Computed values

amorphous InGaZnO4 of low density (5.53 g/cm³), O atom (neighbours Zn at 1.98 Å (which has 4 O), In at 2.11 Å (6 O), In at 2.13 Å (6 O), Zn at 2.19 Å (5 O)), defect-free, quenched sample 1, 1 eV broadening, energy scale calibrated to ZnO's measured peak
functional: LAK with a full core hole on r2SCAN geometries
remark: such values missed their lab check; a learned potential made the glass
E_onset (O K-edge, σ = 0.25 Mb): 531.41 eV
absorption-weighted mean photon energy ⟨E⟩ at the O K edge from 528 to 548 eV: 538.32 eV
energy of the 1st of 2 peaks in the oxygen K-edge X-ray absorption spectrum: 533.4 eV
O K-edge NEXAFS peak energy (2nd peak out of 2): 537.9 eV